Calculated properties

Sr3Co2O4Cl2 (I4/mmm) / r2SCAN+U / mean phonon frequency (Sr) 136 cm-1 / mean phonon frequency (Co) 209 cm-1 / mean phonon frequency (O) 355 cm-1 / mean phonon frequency (Cl) 155 cm-1